{"formula": "P4mm BaTiO₃(001) ferroelectric capacitor with RuO₂-terminated SrRuO₃(001) top and bottom electrodes in short circuit", "case": "17 cation planes thick, ending in BaO, cubic perovskite SrRuO3 strained to fit the film, abrupt single-domain model, with Ca in place of all the outermost cations at its top interface, polarized away from the top interface, planes counted from the interface that the polarization points away from", "xc": "r2SCAN+rVV10", "remark": "not checked against measurements", "average cation Bader charge in cation layer 7 [e]": 1.56, "average cation Bader charge in cation layer 8 [e]": 2.30, "average cation Bader charge in cation layer 9 [e]": 1.56, "average cation Bader charge in cation layer 10 [e]": 2.30, "average cation Bader charge in cation layer 11 [e]": 1.56, "average cation Bader charge in cation layer 12 [e]": 2.30}
{"formula": "SiH3SiHSiH3 adsorbed on Ni/Si-terminated NiSi(010) (axes b < a < c)", "xc": "r2SCAN+rVV10//rev-vdW-DF2", "remark": "the same calculation in rev-vdW-DF2 missed its lab check; the surface itself rearranges; a bond is so stretched that an adsorbate may be little more than its pieces; some starts fell apart, so it may be short-lived", "formation energy relative to SiH₄(g) and H₂(g) [eV]": -2.26}
{"formula": "reaction Ru(C6H6)* + O* → Ru* + cyclo[CH(O)CHCHCHCHCH]* on Ru(0001)", "xc": "harmonic transition-state theory on r2SCAN+rVV10//rev-vdW-DF2", "remark": "the same calculation in rev-vdW-DF2 missed its lab check on barriers; the saddle is only one stage's, and another may be higher; the barrier may be too low, as DFT didn't follow the whole path; DFT didn't follow the whole path", "log₁₀(k_1/s⁻¹), forward step, per site with θ = 1 for each adsorbed reactant, T = 200 °C": -13.7, "log₁₀(k_1/s⁻¹), forward step, per site with θ = 1 for each adsorbed reactant, T = 300 °C": -9.4, "log₁₀(k_1/s⁻¹), forward step, per site with θ = 1 for each adsorbed reactant, T = 400 °C": -6.4, "log10 of the reverse rate constant in s⁻¹ at 300 °C, per site at unit coverages": 0.6}
{"formula": "ionization of [WO₂(H₂PO₄)(OH)(H₂O)₂] in water to its conjugate base [WO₂(HPO₄)(OH)(H₂O)₂]⁻ and H⁺", "case": "ligand, in any protonation state: phosphate", "xc": "LC-ωPBE-D3(BJ)/SMD//B3LYP-D4 with no outer waters and a literature proton hydration energy", "remark": "the same calculation in ωB97M-V/SMD missed its lab check; the method's mean absolute error on like measurements is 4.1 log units", "pKa (25 °C)": 0.5}
{"formula": "Ir", "sg": "Fm3̄m", "case": "self-supporting film (orientation (100), thickness 0.39 nm), 2 atomic layers, 300 K, current along [001]", "xc": "PBEsol on rescaled r2SCAN geometries", "remark": "not checked against measurements; the relaxation wasn't fully converged; functionals differ widely on its moments", "ballistic conductance divided by width (G_b/W) [G₀/nm]": 12.5, "ballistic conductance per unit cross-sectional area [×10¹⁵ S/m²]": 2.53, "ballistic G/A as a fraction of the bulk value": 1.23, "ratio of electrical conductivity to that of the bulk for a common constant relaxation time": 0.715}
{"formula": "beta-Si₃N₄", "sg": "P6₃/m", "case": "Ag dopant on a Si site", "xc": "HSE06", "luminescence band width at 300 K for capture of a hole by the defect with charge -3 [eV]": 0.61}
{"formula": "4H-SiC", "case": "Si-site vacancy, 4H polytype, charge -2, spin 1, on the quasi-cubic site of Si, about Cs symmetry, nucleus: Si with 4 C at 1.83 to 1.90 Å, 1.83 Å from the atom with the most spin", "xc": "DD-PBE0 on HSE06 geometries", "remark": "not fully relaxed", "integrated spin magnetization in the atom's Voronoi volume [electrons]": 0.010}
{"formula": "N on O's site in amorphous InGaZnO4", "case": "at an O site originally bonded to Ga at 1.89 Å, Ga at 1.89 Å, In at 2.20 Å", "xc": "HSE06", "remark": "a learned potential made the glass; not checked against measurements, and a related check on crystals missed; a single hole may be bound too weakly; one site in one model", "effective U parameter (correlation energy) [eV]": 0.10}
{"formula": "rhombohedral YOF", "sg": "R3̄m", "case": "P dopant on an O site, in the growth that favours it most, with chemical potentials relative to the elements of -0.05 eV for P and -4.14 eV for O", "xc": "r2SCAN with HSE06 band edges", "remark": "an unsure finite-size correction; not checked against measurements", "defect formation energy at the valence band maximum (q = +5) [eV]": -9.73, "defect formation energy at the valence band maximum (q = +4) [eV]": -6.59, "defect formation energy at the valence band maximum (q = +3) [eV]": -4.43}
{"formula": "zirconium telluride Zr₃Te", "sg": "I4̄", "case": "r2SCAN structure", "xc": "LAK + Boltzmann transport with a constant mean free path", "remark": "not checked against measurements", "transverse orbital magnetoresistance Δρ/ρ at Bλ = 100 T nm (averaged over three axes) [%]": 3.0, "transverse orbital magnetoresistance Δρ/ρ at Bλ = 1000 T nm (averaged over three axes) [%]": 84, "orbital Δρ/ρ (B ∥ I, three-axis average, Bℓ = 100 T nm) [%]": 1.3, "orbital Δρ/ρ (B ∥ I, three-axis average, Bℓ = 1000 T nm) [%]": 21}
{"formula": "B2 YMg", "sg": "Pm-3m", "xc": "PBEsol + Boltzmann transport with electron-phonon scattering", "remark": "the same calculation in r2SCAN missed its lab check", "phonon contribution to the electrical resistivity at 295 K [μΩ·cm]": 46.3, "electron mean free path at 295 K, ρλ/ρ_ph [nm]": 2.50}
{"formula": "SrCu2Si2", "sg": "I4/mmm", "case": "r2SCAN structure", "xc": "r2SCAN + Boltzmann transport with a constant mean free path", "remark": "this method missed its lab check; the bands' parts of the mean Hall coefficient nearly cancel, so unequal scattering could change even its sign", "apparent carrier conc. n_Hall at 295 K (from magnitude of avg. R_H) [×10²² cm⁻³]": 18.6, "Hall-effect mobility at 295 K per nm of carrier mean free path [cm²/Vs]": 0.269}
{"formula": "gaseous SeH(SH)", "case": "name: hydrido(sulfanyl)selenium", "xc": "ωB97M-V//ωB97X-D3(BJ)", "Se-centred 4p character of the orbital holding the additional electron in the structurally relaxed anion [%]": 51, "S-centred 3p character of the orbital holding the additional electron in the structurally relaxed anion [%]": 45, "excess-electron orbital RMS radius (optimised anion) [Å]": 2.2}
{"formula": "amorphous SiO2 with 4.1 OH per nm²", "case": "reaction O-H* + RuO4 → O-RuO3(OH)*, 1.45 nm² cell, gas at 10 Pa", "xc": "transition-state theory on HSE06-D3(BJ)//r2SCAN+rVV10", "remark": "r2SCAN+rVV10 missed its lab check on sticking probabilities; its electronic state is in doubt; one patch of a glass that a learned potential made; the slab has a lower form", "log10 of the rate constant of the reverse reaction in s⁻¹ at 250 °C": 11.7}
{"formula": "gaseous C2F5I", "case": "name: pentafluoroiodoethane", "xc": "ωB97M-V//ωB97X-D3(BJ)", "cation relaxation energy (E_relaxed − E_neutral geometry) [eV]": -0.27}
{"formula": "amorphous gallium-zinc oxide (1:1 Ga:Zn)", "case": "O atom (neighbours Ga at 1.86 Å (which has 3 O), Ga at 1.88 Å (4 O), Zn at 1.95 Å (4 O); 3.01 Å from the defect) at an O vacancy (charge +1; the missing O was bonded to 1 Ga and 2 Zn; nearest metals Ga at 1.6 Å, Zn at 1.8 Å, Zn at 2.3 Å, Ga at 3.1 Å and Ga at 3.5 Å)", "xc": "r²SCAN", "remark": "a learned potential made the glass; this form is never the stable one in HSE06", "l = 0 component of the spin population in the atom's PAW augmentation sphere [electrons]": 0.004, "p-orbital spin population in the atom's PAW sphere [electrons]": 0.088}
{"formula": "the second intermediate in the aqueous cleavage of the Si-O bond of Si(OH)-O at a corner of the prism Si6O9, on the edge between its two triangles, whose other corners bear H (a cluster model of SiO2) by HF", "case": "3 further explicit waters, etchant at 1 mol/L, associative path; at this point: adduct", "xc": "ωB97M-V/SMD//B3LYP-D4", "bond order (Wiberg) of the Si–O linkage to the departing fragment": 0.33, "IAO charge on the central Si atom [e]": 1.93, "net atomic charge of the leaving O from IAO population analysis [e]": -0.86, "Wiberg bond order of the new Si–F bond": 0.53}
{"formula": "barium germanide Ba₃Ge₅", "sg": "Cmcm", "case": "r2SCAN structure, axes b < a < c", "xc": "LAK + Boltzmann transport with a constant mean free path", "remark": "not checked against measurements", "transverse orbital magnetoresistance Δρ/ρ at Bλ = 100 T nm (averaged over three axes) [%]": 2.4, "transverse orbital magnetoresistance Δρ/ρ at Bλ = 1000 T nm (averaged over three axes) [%]": 62, "orbital Δρ/ρ (B ∥ I, three-axis average, Bℓ = 100 T nm) [%]": 1.2, "orbital Δρ/ρ (B ∥ I, three-axis average, Bℓ = 1000 T nm) [%]": 23}
{"formula": "MoOCl₄ adsorbed on the hydroxylated anatase TiO₂ (001) surface (4.7 terminal OH nm⁻²)", "case": "coverage 0.78 per nm², intact", "xc": "RPBE-D3//r2SCAN+rVV10", "remark": "not checked against measurements; the real surface's reconstruction is left out", "binding energy to the surface (negative if bound) [eV]": -1.03}
{"formula": "polar o-ZrO₂ with 12.5% of the cations replaced by Bi and 3.12% of the O sites left vacant as compensation", "case": "stress-free, one quasi-random Zr28Bi4O62 cell, single domain, axis 1 the long one and 3 along the polarization as counted from fluorite", "xc": "r²SCAN", "remark": "not checked against measurements", "d33,f piezo coefficient of a clamped thin film (c-axis direction) [pm/V]": -5.62}
{"formula": "BeSe", "sg": "F-43m", "case": "coherent twin boundary on (111), a rotation twin", "xc": "HSE06 on r2SCAN geometries", "electron potential-energy step across the fault, towards the cation face [eV]": -0.004}
{"formula": "the reaction Al(CH3CH(CH2)CH3)F* → AlF* + CH3CH(CH2)CH3* on Al-terminated RuAl(100)", "xc": "RPBE//rev-vdW-DF2", "activation barrier relative to the adsorbed reactant [eV]": 0.90}
{"formula": "WC", "sg": "P-6m2", "case": "WC-type structure", "xc": "r²SCAN", "Bader charge of W (on the site beside 6 C) [e]": 1.45, "Bader charge of C (on the site beside 6 W) [e]": -1.45}
{"formula": "Cu(111) (clean surface)", "case": "surface Cu atom (bonded to 9 Cu, and to Mo of the adsorbate; 0.2 Å below the adsorbate-free surface's top heavy atom) beside intact adsorbed MoCl5, coverage 1.14 per nm²", "xc": "r2SCAN ΔSCF on r2SCAN+rVV10 geometries", "remark": "its lab check passed, but had no case like this; may include a change of magnetic state", "Cu 2p3/2 XPS peak position on a Fermi-referenced binding-energy scale calibrated with one measured line [eV]": 932.85, "ΔBE(Cu 2p3/2) vs. the substrate peak [eV]": 0.05, "final-state contribution to the Cu 2p3/2 core-level shift relative to the substrate peak [eV]": 0.11}